Simulation summary

Zr₃Rh₂PdAl₃ in P31m, substitutional cobalt impurity at the rhodium site (Co_Rh), 1 of 6 replaced by r²SCAN -> density of states within about 0.4 eV of the Fermi level 0.466 states/eV per atom
KMo2O2Cl7 in C2/c, Se substituting for Cl (site 4 of 4), 1 in 14 by PBEsol0 -> theoretical widest gap near the Fermi level 3.077 eV, theoretical gap between filled and empty levels 3.077 eV, net spin moment of the cell 3 μB, largest spin moment on one atom 0.455 μB
Ti₄Ga₂CN in P3̄m1, substitutional lead impurity at the titanium site (Pb_Ti) (next to 3 C), 1 of 16 replaced by HSE06 -> density of states within about 0.4 eV of the Fermi level 0.302 states/eV per atom
ScNi(110) slab in Pm3̄m, 17.7 Å thick layer by r²SCAN -> work function 3.59 eV
Sc₅HfN₄(100) slab in C2/m, 6.7 Å thick layer by SG4 -> work function 2.65 eV
ZrPd₁₄Au in P4/mmm, neutral palladium vacancy defect (v_Pd) (site 3 of 5), calculated in a cell of 32 atoms by r²SCAN -> mean outward shift of the defect site's first shell of neighbours -0.032 Å, largest shift of a host atom 0.041 Å
Bi2O2Te in I4/mmm, Hf substituting for Bi, 1 in 10 by r²SCAN -> lattice constant a 3.976 Å, lattice constant c 12.70 Å, mean distance from the doped site to its 4 nearest neighbours 2.074 Å, change in volume per atom -1.333 %
Sr₂CdO₃ in Immm, neutral fluorine in an interstitial position (Fᵢ), 30 atoms per supercell, pure elements as reference by PBEsol -> formation energy -0.87 eV
ErAu2Sn in I4/mmm by HSE06 -> theoretical band gap 0.00 eV
Nb4SnAuC2 in C2/m by HSE06 -> theoretical band gap 0.00 eV
InAl₄As₄Sb in R3m by PET-OMAD-S+D3(BJ) (machine-learned potential) -> shear modulus (Hill average) 29.98 GPa, Young's modulus (Hill average) 77.83 GPa, elastic constant C11 108.7 GPa, elastic constant C12 43.65 GPa, elastic constant C13 37.45 GPa, elastic constant C33 123.4 GPa
Nb₃CN₂(101̄0) slab in P6̄2m, 13.3 Å thick layer by PBEsol -> work function 3.95 eV
SrCa₃Zn₂ in P4mm by HSE06 -> density of states within about 0.4 eV of the Fermi level 0.673 states/eV per atom
MoB(100) slab in I4₁/amd, 6.2 Å thick layer by HSE06 (remark: doubtful: it includes the strain energy of another functional's geometry) -> surface energy 4.02 J/m²
Hf₃Pt₂PdZnIn₂(010) slab in Amm2, 19.3 Å thick layer by r²SCAN -> density of states within about 0.2 eV of the Fermi level 0.496 states/eV per atom
BaZnP(100) slab in C2/m, 11.4 Å thick layer by PBEsol -> ionization energy 3.22 eV
Ga₃AlP₃Sb in Amm2 by HISS -> theoretical widest gap near the Fermi level 1.229 eV, theoretical gap between filled and empty levels 1.229 eV
MgNi2Al in P4/mmm by PBEsol -> bulk modulus 122 GPa
TaNb3W2C3 in P3m1, neutral W-on-Ta antisite, 36-atom cell, from the pure elements by r2SCAN+SOC (remark: doubtful: it includes the strain energy of another functional's geometry) -> formation energy 1.12 eV
chalcopyrite AgAlS₂, substitutional vanadium impurity at the aluminum site, 1 of 8 replaced by r²SCAN -> lattice constant a 5.724 Å, lattice constant c 10.41 Å, mean distance from the doped site to its 4 nearest neighbours 2.305 Å, change in volume per atom 0.371 %
RbZnP(112̄0) slab in P6₃/mmc, 10.1 Å thick layer by PBEsol+U -> theoretical band gap 1.10 eV
TiPt₃S₃Te₄Se in Cm by vdW-DF -> density of states within about 0.4 eV of the Fermi level 0.275 states/eV per atom
PbSi₃C₂Ge₂ in Fmm2 by GFN1-xTB (tight binding) -> density of states within about 0.4 eV of the Fermi level 0.148 states/eV per atom
CrGeO4 in I41md, (110) surface, 8.8 Å film by PBEsol -> density of states within about 0.2 eV of the Fermi level 0.312 states/eV per atom, spin polarisation near the Fermi level 100 %, largest spin moment on one atom 1.984 μB